Simulation summary

crystal & space group & system & theory & remark & result & expt. \\
\hline
InGa2AlAs4 & Pmm2, orthorhombic & point defect Fe(Ga) (site 1 of 2), 1 of 8 replaced & DFT-r2SCAN & - & unit cell dimension a 4.081 Å; b lattice parameter 4.083 Å; unit cell dimension c 11.57 Å; mean dopant-site bond length (CN = 4) 2.438 Å; ΔV/V (per-atom volumes) -0.127 % & - \\
PdCo3SiGe3 & Cm, monoclinic & point defect Cu(Pd), 1 of 4 replaced & DFT-HSE06 & - & density of electronic states g(E) within roughly 0.4 eV on either side of the Fermi level 0.272 states/eV per atom & - \\
C15 TiCo2 & Fd-3m, cubic & point defect As(Ti), 1 of 8 replaced & MS-PBEl & - & substitution energy E_sub -0.57 eV & - \\
Zr2PdAl3 & R-3m, rhombohedral & point defect Nb(Zr), 1 of 8 replaced & DFT (LDA) & - & substitution energy E_sub 0.52 eV & - \\
WPd3Cu2 & P4/mmm, tetragonal & point defect Cr(W), 1 of 4 replaced & DFT-r2SCAN & - & density of electronic states g(E) within roughly 0.4 eV on either side of the Fermi level 0.588 states/eV per atom; near-E_F spin polarization -3.50 %; highest spin magnetic moment among all atomic sites 2.894 μB & - \\
Zn5STe4 & Cm & In substituting for Zn (next to 4 Te), 1 in 25 & DFT-HSE06 & doubtful: it includes the strain energy of another functional's geometry & substitution energy E_sub 1.78 eV & - \\
Co3NiAl4 & P4/mmm & - & DFT-PBEsol & - & unit cell dimension a 2.806 Å; unit cell dimension c 11.56 Å & - \\
Pd6CuGa5 & P2/m, monoclinic & (001) face, slab thickness = 6.1 Å & DFT-r2SCAN & - & average nearest-neighbor distance ⟨d_NN⟩ 2.596 Å; film thickness (nucleus to nucleus) 4.548 Å; smallest interatomic separation 2.570 Å & - \\
CuMn4GaSe8 & I-4m2, tetragonal & neutral point defect N(i), calculated in a cell of 28 atoms & DFT-HSE06 & - & density of electronic states g(E) within roughly 0.4 eV on either side of the Fermi level 0.251 states/eV per atom; near-E_F spin polarization 97.80 %; total magnetic moment per cell 31 μB; highest spin magnetic moment among all atomic sites 4.195 μB & - \\
MnCo2Se6 & C2/m, monoclinic & - & DFT (LDA) & - & V/N 17.4 Å³/atom & - \\
Ag3Te & C2/m, monoclinic & - & vdW-DF2 & - & density of electronic states g(E) within roughly 0.4 eV on either side of the Fermi level 0.228 states/eV per atom & - \\
Nb2CSb & R-3m & (11-20) surface, 11.4 Å film & HSE12s & - & E_vac − E_F 4.03 eV & - \\
W4Ir4MnCo7 & Pm, monoclinic & intermediate pair & r2SCAN+rVV10 & - & density of electronic states g(E) within roughly 0.4 eV on either side of the Fermi level 0.600 states/eV per atom; near-E_F spin polarization -3.55 %; total magnetic moment per cell 18.3 μB; highest spin magnetic moment among all atomic sites 3.217 μB & - \\
Pt2Ag3 & R-3m, rhombohedral & (10-11) face, slab thickness = 9.6 Å & DFT-r2SCAN & - & surface energy per unit area 1.43 J m⁻² & - \\
ordered HfS1.5Se0.5 & P-3m1, trigonal & ultrathin sheet, 2L & HSEsol & - & E_vac − E_CBM 5.16 eV & - \\
Ag3Cu2 & R-3m, rhombohedral & (10-11) face, slab thickness = 12.0 Å & PET-OMat-S (machine-learned potential) & - & surface energy per unit area 0.89 J m⁻² & - \\
ZrRuAl & Cmcm & - & optB88-vdW & - & density of electronic states g(E) within roughly 0.2 eV on either side of the Fermi level 0.580 states/eV per atom & - \\
TaS2 & R-3m & Ni substituting for Ta, 1 in 8 & rVV10 & - & density of electronic states g(E) within roughly 0.4 eV on either side of the Fermi level 0.460 states/eV per atom; near-E_F spin polarization 0.87 %; total magnetic moment per cell 1.764 μB; highest spin magnetic moment among all atomic sites 1.036 μB & - \\
MgGaAs & C2, monoclinic & (001) face, slab thickness = 15.0 Å & DFT-r2SCAN & - & film thickness (nucleus to nucleus) 12.09 Å & - \\
Zr6RhBi2 & P-62m, hexagonal & point defect Pb(Bi), 1 of 6 replaced & TM & doubtful: it includes the strain energy of another functional's geometry & substitution energy E_sub 0.58 eV & - \\
Yb5Cu2Cd & I4/mcm, tetragonal & neutral point defect Cd(Yb) (14-fold site), 32-site supercell, all Δμ = 0 relative to the elemental phases & DFT-HSE06 & doubtful: it includes the strain energy of another functional's geometry & formation energy E_f -0.44 eV & - \\
ZnInPS & R3m & - & DFT-PBEsol & - & hole effective mass (harmonic mean over directions) 0.204 m_e; G_Hill 31.12 GPa; modulus of elasticity (Hill average) 81.05 GPa; elastic modulus C11 116.1 GPa; elastic modulus C12 46.40 GPa & - \\
Mg5PdIn & P4/mmm, tetragonal & - & optB86b-vdW & - & density of electronic states g(E) within roughly 0.4 eV on either side of the Fermi level 0.352 states/eV per atom & - \\
NiIn2Te4 & I-4, tetragonal & - & DFT (LDA) & - & density of electronic states g(E) within roughly 0.4 eV on either side of the Fermi level 0.734 states/eV per atom & - \\
USn3 & P4/mmm & neutral Sn vacancy (site 2 of 2), 32-atom cell & DFT-PBEsol & - & density of electronic states g(E) within roughly 0.4 eV on either side of the Fermi level 1.718 states/eV per atom; near-E_F spin polarization 1.22 %; total magnetic moment per cell 0.887 μB; highest spin magnetic moment among all atomic sites 1.923 μB & - \\
BaGeAs2 & I-42d, tetragonal & (110) face, slab thickness = 15.8 Å & PET-MAD-S 1.6 (machine-learned potential) & - & surface energy per unit area 0.46 J m⁻² & - \\
AlB2-type BaGa2 & P6/mmm & - & DFT-r2SCAN & - & unit cell dimension a 4.411 Å; unit cell dimension c 5.137 Å; ρ 5.309 g cm⁻³; average nearest-neighbor distance ⟨d_NN⟩ 2.904 Å; smallest interatomic separation 2.547 Å & a = 4.429, c = 5.076 Å (AlB2 type) \\
In2Te & P-3m1, trigonal & neutral point defect In(i), 54-atom host supercell, In-rich regime & DFT-PBEsol & - & formation energy E_f 1.07 eV & - \\
WMn4Ru & F-43m, cubic & point defect Hf(W), 1 of 4 replaced & DFT-PBEsol & doubtful: the average over energy may be far from the value at the Fermi level itself, and can even change the other way & density of electronic states g(E) within roughly 0.4 eV on either side of the Fermi level 1.170 states/eV per atom & - \\
Ti7PtC5 & R-3m, rhombohedral & intermediate pair & GFN1-xTB (tight binding) & doubtful: it includes the strain energy of another functional's geometry & defect pairing energy (negative when pairing is favourable) -0.932 eV & - \\
CeNi9Si2 & I41/amd, tetragonal & - & r2SCAN+rVV10 & doubtful: it includes the strain energy of another functional's geometry & heat of formation -0.45 eV/atom & - \\
MnFe2Co8Ni & Cmm2, orthorhombic & - & DFT-PBEsol & doubtful & unit cell dimension a 3.479 Å; b lattice parameter 10.46 Å; unit cell dimension c 6.908 Å; ρ 9.206 g cm⁻³; average nearest-neighbor distance ⟨d_NN⟩ 2.439 Å; smallest interatomic separation 2.429 Å & - \\